Computed values

## SrGaBS₄ in P4/nbm, No. 125
DFT (PBEsol) results
elastic stiffness coefficient c33: 129.6 GPa
elastic stiffness coefficient c44: 17.09 GPa
Poisson's ratio νH in the Hill approximation: 0.277
longitudinal wave velocity of the polycrystalline aggregate: 4.683 km/s
transverse sound velocity vt of the polycrystalline aggregate: 2.601 km/s
elastic-constant Debye temperature TD: 307.8 K

## Ag₃Cl₂At in Imm2, No. 44
DFT (PBEsol) results
remark: doubtful: it relaxed to a cell whose proportions differ from the given one's by over 8%
effective mass of electrons: 0.15 m_e

## TaPt in Cmcm, No. 63, (010) plane strained biaxially by +3%
DFT (PBEsol) results
V/N: 16.9 Å3/atom

## Ba2SrInN in P4/mmm
MACE-MPA-0 (machine-learned potential) results
remark: without LO-TO splitting
highest phonon wavenumber at q = 0 (without LO–TO splitting): 190 1/cm

## Ni9In2Sb in P-3m1
BEEF-vdW results
computed band gap Eg: 0.00 eV

## IrPdCuGa in F4̄3m, No. 216, (001) plane strained biaxially by +1%
rev-vdW-DF2 results
lowest zone-centre optic mode frequency (negative when imaginary): 132.5 1/cm

## Ta2MoCN2 in Ama2
r2SCAN meta-GGA results
DOS within ~0.4 eV of EF: 0.197 states/eV per atom

## Cu₂Si in R3̄m, No. 166
r2SCAN meta-GGA results
ρ: 6.679 g/cm³
mean nearest-neighbour (NN) spacing: 2.377 Å
a-axis length: 3.951 Å
cell parameter along the c axis: 17.12 Å
d_avg (Cu site to first-shell neighbours): 2.629 Å

## CsKRb₂Mg₄Bi₄ in I4mm, No. 107, with the lattice vectors of CsKRb₂Mg₄Sb₄
DFT (PBEsol) results
computed smallest direct gap: 0.617 eV

## CsRb₂ReO₄ in I4̄, No. 82, (001) plane strained biaxially by +0.8%
HSE06 hybrid DFT results
computed band gap Eg: 3.30 eV

## SrSnS2 in Cm
vdW-DF results
effective mass of electrons: 0.22 m_e

## WV2C3 in Cm
DFT (PBEsol) results
longitudinal wave velocity of the polycrystalline aggregate: 7.846 km/s
transverse sound velocity vt of the polycrystalline aggregate: 4.431 km/s
elastic-constant Debye temperature TD: 693.5 K